DFT results

Formula; Space group; Case; Functional; Remark; Result; lab value
Al3PAsSb; P3m1; (11-20) surface, 8.2 Å film; rSCAN; -; VBM depth below vacuum 5.43 eV; -
trigonal ordered Sc0.5In0.5N; P3m1; -; GGA-PBEsol; -; "Voigt–Reuss–Hill shear modulus 47.10 GPa; E_VRH 127.0 GPa; C11 225.8 GPa; C12 125.2 GPa; C13 107.6 GPa"; -
barium orthostannate (Ba2SnO4); -; film with its surfaces parallel to the (001) planes, about 13 Å thick, with Pb for the outermost Ba; HSE; -; electron affinity (EA) 2.38 eV; -
trigonal Zr2TaC3; P-3m1; neutral Va(C) (next to 3 Ta and 3 Zr), 24-atom cell; GGA-PBEsol; -; near-Fermi-level density of states (DOS, window half-width ≈ 0.4 eV) 0.262 states/eV per atom; -
D019 ZrNi3; -; -; r²SCAN; -; near-Fermi-level density of states (DOS, window half-width ≈ 0.4 eV) 0.336 states/eV per atom; -
BaSrHfZrO6; P4/nmm; -; HSE06@PBE; -; computed E_gap 5.27 eV; -
ZrTiN; Cmmm; -; GGA-PBE; -; "unit-cell edge length a 7.033 Å; b 7.675 Å; lattice parameter c 3.177 Å"; -
Sn2Ge3Si7; P3m1; Bi substituting for Sn (next to 4 Si), 1 in 6; SCAN; -; near-Fermi-level density of states (DOS, window half-width ≈ 0.4 eV) 0.182 states/eV per atom; -
Ti2GeSiO8; C2; -; rigid-ion Morse (force field); doubtful; volume 21.0 A^3/atom; -
(001)-oriented tetragonal ordered Zr0.2Ti0.8N surface; I4/m; 4.3 Å film; GGA-PBEsol; -; E_surf 1.52 J/m²; -
silicon-I; -; -; GGA-PBE; -; "computed largest spacing between adjacent energy levels near the Fermi level 0.617 eV; computed HOMO-LUMO energy gap ΔE_HL 0.617 eV"; band gap = 1.1 eV (diamond structure, 0 K)
monoclinic ordered Sc0.25In0.25Al0.5N; P2/m; neutral Va(N) (next to 3 Al, 2 In and 1 Sc), 32-atom cell, from the pure elements; GGA-PBE; doubtful: it includes the strain energy of another functional's geometry; E_form 3.08 eV; -
(110)-oriented tetragonal silver thiogallate surface; -; 10.0 Å film; PBE+D3(BJ); -; computed lowest direct bandgap 1.769 eV; bulk AgGaS2 (chalcopyrite, I-42d): band gap = 2.7 eV (298 K)
(11-20)-oriented wurtzite aluminum antimonide surface; -; 6.5 Å film; WC; doubtful: it includes the strain energy of another functional's geometry; E_surf 0.62 J/m²; -
(010)-oriented FeB-type titanium monosilicide surface; -; 3.6 Å film; GGA-PBEsol; -; "mean nearest-neighbour distance 2.475 Å; film thickness (nucleus to nucleus) 2.104 Å; shortest interatomic distance d_min 2.390 Å"; -
(11-20)-oriented trigonal Nb3W2Mo surface; P3m1; 4.6 Å film; GGA-PBE; -; E_surf 2.62 J/m²; -